La2Ni4PdSi3 in P-4m2 was studied in PBEsol, where its ΔEf equals -0.72 eV atom⁻¹.